tetragonal B1 Ga3 P4 (I$\bar{4}$2m) (atomic ordering with I$\bar{4}$2m symmetry) was studied in GFN1-xTB (tight binding), where its incompressibility equals 81 GPa.
tetragonal Al4 Cd1 Mg1 Y6 (P4/mmm) was studied in r2SCAN, where its incompressibility equals 60 GPa.
Within PBEsol, orthorhombic S1 Se2 Te3 Zn6 (Pmm2) is found to have an incompressibility of 58 GPa.
Within PBEsol, tetragonal Ge1 O4 Sn1 (I$\bar{4}$) is found to have an incompressibility of 19 GPa.
tetragonal As1 Bi1 La2 (P4/mmm) (with the lattice vectors of Y$_{2}$AsBi) was studied in MACE-MPA-0 (machine-learned potential), where its incompressibility equals 99 GPa.
Within PET-MAD-S 1.6 (machine-learned potential), V2GaC (R-3m) is found to have an incompressibility of 149 GPa.
BaAu2BiSb (P21/m) was studied in PET-OMat-S (machine-learned potential), where its incompressibility equals 54 GPa.
Within PET-OMat-S (machine-learned potential), orthorhombic Ag2 Cd1 Se4 Sn1 (Ama2) is found to have an incompressibility of 40 GPa.
Rb2ZnS2 (Ibam) was studied in PET-OMAD-S (machine-learned potential), where its incompressibility equals 25 GPa.
Within HISS, tetragonal P1 Sb2 Sc4 Se1 (P4/mmm) (with the lattice vectors of Sc$_{4}$As$_{2}$PSe) is found to have an incompressibility of 133 GPa.
Within PBEsol, cubic Au1 Ru4 Ta1 (F$\bar{4}$3m) (with the lattice vectors of TaFe$_{4}$Au) is found to have an incompressibility of 598 GPa.
orthorhombic H2 Pb1 Sr3 (Cmcm) (with the lattice vectors of Ca$_{3}$PbH$_{2}$) was studied in SevenNet-l3i5 (machine-learned potential), where its incompressibility equals 50 GPa.
Within PBEsol, Al3Ga2N5 (I-4m2) is found to have an incompressibility of 197 GPa.
Within EAM (force field), rhombohedral Ag1 Ti1 (R$\bar{3}$m) is found to have an incompressibility of 109 GPa.
cubic Hf1 Li1 Pb1 Rh1 (F$\bar{4}$3m) was studied in PET-OMat-S (machine-learned potential), where its incompressibility equals 118 GPa.
K5CuAs2 (R-3m) was studied in PBEsol, where its incompressibility equals 19 GPa.
Within SevenNet-l3i5 (machine-learned potential), monoclinic Co4 Ir1 Ni3 (C2/m) is found to have an incompressibility of 228 GPa.
Within PET-OMat-S (machine-learned potential), MoWCo3 (Cc) is found to have an incompressibility of 253 GPa.
Within r2SCAN, tetragonal B1 Ga1 Sb2 (P$\bar{4}$m2) is found to have an incompressibility of 73 GPa.
Within PBEsol, tetragonal Be2 S1 Te1 (I$\bar{4}$2d) is found to have an incompressibility of 76 GPa.
cubic Cu3 O4 Sr1 (Pm$\bar{3}$n) was studied in SevenNet-l3i5 (machine-learned potential), where its incompressibility equals 147 GPa.
GaAlPSb (Pmc21) was studied in PET-OMat-S (machine-learned potential), where its incompressibility equals 59 GPa.
Within HSE06, CaLi (Pm-3m) is found to have an incompressibility of 16 GPa.
Within PBEsol, Ti2WP2 (P4/mbm) (on the lattice of Ti2WB2) is found to have an incompressibility of 443 GPa.